Formula	Symmetry	System	Theory	Remark	Electron effective mass [m0]	experiment
LaSnAlTiO6	#216	under uniaxial strain of -1% in the [111] direction	SCAN	-	1.33	-
Ge2ZrHfO6	#123	-	DFT-PBEsol	doubtful	0.27	-
Zr2Sn3O10	Cmmm	-	DFT (r2SCAN)	-	0.45	-
In2GaAlO6	#8	ε_biax = +2% in the (001) plane, all other strains zero	LAK	-	0.25	-
Ga4AlP5	#44	ε_biax = -1.2% in the (001) plane	revPBE+D3(BJ)	-	0.34	-
Li3SrGaTe4	P-43m	-	PW91	-	0.27	-
In8Se5S3	#156	-	PBEsol+D3	doubtful: the gap is so narrow that the bands may be inverted	0.07	-
tetragonal rutile SnO2	-	-	LDA+U	-	0.14	electron mass = 0.3 m_e (density-of-states)
Al2O3	#148	ε_biax = -4.5% in the (0001) plane, all other strains zero	DFT-PBEsol	-	0.42	-
Sn2Ge2SSe3	#6	-	DFT (LDA)	-	0.23	-
LiAgF4	#14	under uniaxial strain of +1.5% in the [100] direction	PBE+D3(BJ)	doubtful	3.33	-
TlHClF	#46	-	DFT-PBEsol	-	0.39	-